{"compound": "BN", "space_group": "F-43m", "system": "Mg on B's site next to Mg on B's site, charge -1, spin 1/2, about C2v symmetry, nucleus: B with 4 N at 1.46 to 1.60 Å, 1.46 Å from the atom with the most spin, mean of 2 alike", "method": "HSE06", "remark": "in a test radical the isotropic part was over 25% off the all-electron value", "smallest-magnitude principal value of the ¹¹B hyperfine tensor [MHz]": -15.2, "principal ¹¹B hyperfine coupling constant with the second-largest absolute value [MHz]": -21.1, "¹¹B hyperfine tensor eigenvalue of largest magnitude [MHz]": -23.1, "part of the ¹¹B hyperfine constant a_iso due to core-electron spin polarization [MHz]": 2.34}